DFT results

According to r2SCAN with semicore states, an O atom (bonded to 1 In and 3 Zn at 1.97 to 2.21 Å) in amorphous In-Ga-Zn oxide (In:Ga:Zn = 2:1:3) (defect-free, quenched sample 3) (remark: such values missed their lab check; a learned potential made the glass) has a quadrupole coupling C_Q of ¹⁷O of -3.50 MHz. At the LAK on r2SCAN geometries level, an O atom (bonded to 4 In; 3.39 Å from the defect) at interstitial H (charge -1; as H on metal; nearest metals In at 1.8 Å, In at 1.9 Å, In at 3.1 Å, In at 3.3 Å and Ga at 3.4 Å) in non-crystalline In–Ga–Zn oxide with [In]:[Ga]:[Zn] = 3:1:1 (remark: such values missed their lab check; a learned potential made the glass; usually not the lowest form at this charge) shows a quadrupole coupling C_Q of ¹⁷O of 1.88 MHz. According to r2SCAN meta-GGA, an O atom (of a hydroxyl; neighbours Ga at 2.02 Å (which has 4 O), Zn at 2.03 Å (4 O), Zn at 2.24 Å (5 O); H at 0.970 Å; 0.97 Å from the defect) at an O vacancy holding two H (charge +2; as one H on metal and a hydroxyl; the missing O was bonded to 1 Ga and 3 Zn; nearest metals Ga at 1.7 Å, Zn at 2.3 Å, Zn at 2.8 Å, Zn at 3.0 Å and Zn at 3.4 Å) in a-Ga-Zn-O (cation ratio Ga:Zn = 1:2) (remark: such values missed their lab check; a learned potential made the glass) has a quadrupole coupling C_Q of ¹⁷O of -5.87 MHz and a field-gradient asymmetry η of 0.35. At the r2SCAN meta-GGA level, an O atom (bonded to 2 In and 2 Ga; 3.12 Å from the defect) at an O vacancy (charge 0; the missing O was bonded to 2 In and 2 Ga; nearest metals In at 1.7 Å, Ga at 1.7 Å, In at 2.1 Å, Ga at 2.9 Å and Ga at 3.6 Å) in a-In-Ga-O (cation ratio In:Ga = 2:1) (remark: such values missed their lab check; a learned potential made the glass; includes a lasting rearrangement of the glass) shows a quadrupole coupling C_Q of ¹⁷O of 1.81 MHz and a field-gradient asymmetry η of 0.51. At the LAK on r2SCAN geometries level, an O atom (bonded to 1 Ga and 2 Zn; to 1 Ga and 3 Zn without the defect; 3.07 Å from the defect) at an O vacancy (charge +2; the missing O was bonded to 1 Ga and 3 Zn; nearest metals Ga at 2.2 Å, Zn at 2.7 Å, Zn at 2.8 Å, Zn at 2.8 Å and Zn at 3.1 Å) in a-Ga-Zn-O (cation ratio Ga:Zn = 1:1) (remark: such values missed their lab check; a learned potential made the glass; includes a lasting rearrangement of the glass) shows a quadrupole coupling C_Q of ¹⁷O of 3.81 MHz. According to HSE06 on r2SCAN geometries, an O atom (bonded to 3 In; 2.73 Å from the defect) at an O vacancy (charge 0; the missing O was bonded to 4 In; nearest metals In at 1.8 Å, In at 2.0 Å, In at 2.4 Å, In at 2.7 Å and In at 3.6 Å) in amorphous In-Ga-Zn oxide (In:Ga:Zn = 4:1:1) (remark: such values missed their lab check; a learned potential made the glass; it may ionize in a larger cell) has a quadrupole coupling C_Q of ¹⁷O of 5.36 MHz. According to HSE06 on r2SCAN geometries, an O atom (bonded to 1 Ga and 2 Zn; 2.95 Å from the defect) at an O vacancy with one H 3.1 Å away (charge -1; as H on metal; the missing O was bonded to 2 Ga and 1 Zn; the metals nearest to the vacant site are In at 1.8 Å, Zn at 2.1 Å, Ga at 2.7 Å, In at 3.0 Å and Ga at 3.1 Å) in non-crystalline In–Ga–Zn oxide with [In]:[Ga]:[Zn] = 1:1:2 (remark: such values missed their lab check; a learned potential made the glass; it may ionize in a larger cell; metals trap two of the electrons, and in HSE06 such forms are almost never as stable as charge +1) has a quadrupole coupling C_Q of ¹⁷O of 6.06 MHz. At the LAK on r2SCAN geometries level, an O atom (bonded to 3 In and 1 Ga at 2.02 to 2.32 Å) in a-In-Ga-O (cation ratio In:Ga = 1:2) (quenched structure 5, no defects) (remark: such values missed their lab check; a learned potential made the glass; the sign means little, as η is near 1) shows a quadrupole coupling C_Q of ¹⁷O of 1.90 MHz. At the HSE06 on r2SCAN geometries level, an O atom (bonded to 3 Ga; 3.57 Å from the defect) at an O vacancy holding one H (charge +1; as H on metal; the missing O was bonded to 2 In and 2 Ga; nearest metals Ga at 1.9 Å, Ga at 2.4 Å, In at 2.4 Å, In at 2.8 Å and In at 3.4 Å) in non-crystalline In–Ga–Zn oxide with [In]:[Ga]:[Zn] = 2:3:1 (remark: such values missed their lab check; a learned potential made the glass) shows a quadrupole coupling C_Q of ¹⁷O of 4.75 MHz. According to HSE06 on r2SCAN geometries, an O atom (bonded to 1 In and 3 Zn; 2.96 Å from the defect) at an O vacancy holding one H (charge +1; as H on metal; the missing O was bonded to 1 In and 2 Zn; nearest metals Zn at 1.9 Å, Zn at 2.0 Å, In at 2.3 Å, Zn at 2.8 Å and Zn at 3.1 Å) in non-crystalline In–Ga–Zn oxide with [In]:[Ga]:[Zn] = 5:1:6 (remark: such values missed their lab check; a learned potential made the glass; includes a lasting rearrangement of the glass) has a quadrupole coupling C_Q of ¹⁷O of -1.97 MHz. According to r2SCAN with semicore states, an O atom (bonded to 2 Ga and 1 Zn at 1.82 to 2.05 Å) in a-Ga-Zn-O (cation ratio Ga:Zn = 5:1) (quenched structure 4, no defects) (remark: such values missed their lab check; a learned potential made the glass) has a quadrupole coupling C_Q of ¹⁷O of 5.58 MHz. At the HSE06 on r2SCAN geometries level, an O atom (bonded to 1 In and 3 Zn; 2.62 Å from the defect) at interstitial H (charge +1; as a hydroxyl; nearest metals Zn at 2.5 Å, Zn at 2.5 Å, Zn at 2.5 Å, In at 2.7 Å and In at 2.8 Å) in a-In-Zn-O (cation ratio In:Zn = 1:1) (remark: such values missed their lab check; a learned potential made the glass; includes a lasting rearrangement of the glass) shows a quadrupole coupling C_Q of ¹⁷O of 2.40 MHz. At the LAK on r2SCAN geometries level, an O atom (bonded to 3 In and 1 Zn at 2.09 to 2.14 Å) in amorphous In-Zn oxide (In:Zn = 5:1) (defect-free, quenched sample 3) (remark: such values missed their lab check; a learned potential made the glass) shows a quadrupole coupling C_Q of ¹⁷O of 1.64 MHz. At the r2SCAN meta-GGA level, an O atom (bonded to 2 In and 1 Zn; 3.62 Å from the defect) at interstitial H (charge +1; as a hydroxyl; nearest metals Ga at 2.3 Å, Zn at 2.3 Å, Ga at 2.4 Å, Ga at 2.5 Å and In at 2.8 Å) in non-crystalline In–Ga–Zn oxide with [In]:[Ga]:[Zn] = 1:4:1 (remark: such values missed their lab check; a learned potential made the glass) shows a quadrupole coupling C_Q of ¹⁷O of 5.02 MHz and a field-gradient asymmetry η of 0.52. At the HSE06 on r2SCAN geometries level, an O atom (bonded to 2 Ga and 1 Zn; to 1 Ga and 2 Zn without the defect; 2.49 Å from the defect) at an O vacancy (charge 0; the missing O was bonded to 2 In and 1 Ga; nearest metals Ga at 1.4 Å, In at 2.0 Å, In at 2.0 Å, Ga at 3.1 Å and Zn at 3.1 Å) in InGaZnO4 in a low-density amorphous state at 4.75 g/cm³ (remark: such values missed their lab check; a learned potential made the glass; the sign means little, as η is near 1) shows a quadrupole coupling C_Q of ¹⁷O of -4.83 MHz. At the r2SCAN meta-GGA level, an O atom (bonded to 3 Ga; 2.07 Å from the defect) at an O vacancy with two H 3.9 and 4.1 Å away (charge 0; as two H on metals; the missing O was bonded to 3 Ga; the metals nearest to the vacant site are Ga at 2.1 Å, Ga at 2.1 Å, Ga at 2.8 Å, Ga at 2.9 Å and Ga at 2.9 Å) in a-In-Ga-O (cation ratio In:Ga = 1:5) (remark: such values missed their lab check; a learned potential made the glass; includes a lasting rearrangement of the glass) shows a quadrupole coupling C_Q of ¹⁷O of 5.76 MHz and a field-gradient asymmetry η of 0.14. According to r2SCAN meta-GGA, an O atom (bonded to 1 In and 3 Zn; 3.00 Å from the defect) at an O vacancy holding one H (charge -1; as H on metal; the missing O was bonded to 1 In and 3 Zn; nearest metals In at 1.5 Å, Zn at 1.8 Å, Zn at 1.9 Å, Zn at 2.2 Å and In at 3.3 Å) in amorphous In-Zn oxide (In:Zn = 1:3) (remark: such values missed their lab check; a learned potential made the glass; it may ionize in a larger cell; metals trap two of the electrons, and in HSE06 such forms are almost never as stable as charge +1) has a quadrupole coupling C_Q of ¹⁷O of -2.64 MHz and a field-gradient asymmetry η of 0.47. At the r2SCAN with semicore states level, an O atom (bonded to 4 Zn at 1.94 to 2.01 Å) in amorphous In-Zn oxide (In:Zn = 2:1) (defect-free, quenched sample 3) (remark: such values missed their lab check; a learned potential made the glass) shows a quadrupole coupling C_Q of ¹⁷O of -2.06 MHz. According to LAK on r2SCAN geometries, an O atom (bonded to 4 Zn; 2.38 Å from the defect) at interstitial H (charge -1; as a hydroxyl; nearest metals Zn at 2.2 Å, Zn at 2.4 Å, Zn at 2.4 Å, Zn at 2.4 Å and Zn at 2.8 Å) in amorphous Ga-Zn oxide (Ga:Zn = 1:5) (remark: such values missed their lab check; a learned potential made the glass; it may ionize in a larger cell; metals trap two of the electrons, and in HSE06 such forms are almost never as stable as charge +1; includes a lasting rearrangement of the glass; the sign means little, as η is near 1) has a quadrupole coupling C_Q of ¹⁷O of -1.28 MHz. According to r2SCAN meta-GGA, an O atom (bonded to 2 In and 2 Zn; 3.35 Å from the defect) at interstitial H (charge +1; as a hydroxyl; nearest metals Zn at 2.3 Å, Zn at 2.4 Å, Zn at 2.6 Å, Zn at 2.6 Å and Zn at 2.6 Å) in a-In-Zn-O (cation ratio In:Zn = 1:2) (remark: such values missed their lab check; a learned potential made the glass) has a quadrupole coupling C_Q of ¹⁷O of 2.52 MHz and a field-gradient asymmetry η of 0.64. According to r2SCAN meta-GGA, an O atom (of a hydroxyl; neighbours In at 2.19 Å (which has 6 O), In at 2.32 Å (5 O), In at 2.41 Å (6 O); H at 0.985 Å; 0.98 Å from the defect) at two interstitial H from a split H2 (charge 0; as one H on metal and a hydroxyl; the metals nearest to either H are Zn at 1.7 Å, Zn at 2.0 Å, In at 2.5 Å, In at 2.6 Å and In at 2.6 Å) in non-crystalline In–Ga–Zn oxide with [In]:[Ga]:[Zn] = 5:1:3 (remark: such values missed their lab check; a learned potential made the glass) has a quadrupole coupling C_Q of ¹⁷O of -4.88 MHz and a field-gradient asymmetry η of 0.38. According to LAK on r2SCAN geometries, an O atom (bonded to 1 Ga and 2 Zn; 2.55 Å from the defect) at an O vacancy with one H 2.3 Å away (charge -1; as H on metal; the missing O was bonded to 1 Ga and 3 Zn; the metals nearest to the vacant site are Ga at 1.5 Å, Zn at 1.7 Å, Zn at 1.7 Å, Zn at 2.6 Å and In at 3.4 Å) in amorphous In-Ga-Zn oxide (In:Ga:Zn = 1:3:6) (remark: such values missed their lab check; a learned potential made the glass; metals trap two of the electrons, and in HSE06 such forms are almost never as stable as charge +1) has a quadrupole coupling C_Q of ¹⁷O of 4.77 MHz. According to r2SCAN meta-GGA, an O atom (bonded to 1 In, 1 Ga and 2 Zn; 3.54 Å from the defect) at an O vacancy holding two H (charge +2; as one H on metal and a hydroxyl; the missing O was bonded to 2 In and 2 Zn; nearest metals In at 1.9 Å, Zn at 2.1 Å, Zn at 2.2 Å, Ga at 3.1 Å and In at 3.2 Å) in non-crystalline In–Ga–Zn oxide with [In]:[Ga]:[Zn] = 1:1:4 (remark: such values missed their lab check; a learned potential made the glass) has a quadrupole coupling C_Q of ¹⁷O of 1.94 MHz and a field-gradient asymmetry η of 0.77. At the LAK on r2SCAN geometries level, an O atom (bonded to 2 Ga and 1 Zn; 3.08 Å from the defect) at interstitial H (charge -1; as a hydroxyl; nearest metals Zn at 2.3 Å, Ga at 2.4 Å, Zn at 2.9 Å, Ga at 2.9 Å and Ga at 3.1 Å) in a-Ga-Zn-O (cation ratio Ga:Zn = 2:1) (remark: such values missed their lab check; a learned potential made the glass; metals trap two of the electrons; includes a lasting rearrangement of the glass) shows a quadrupole coupling C_Q of ¹⁷O of 5.01 MHz.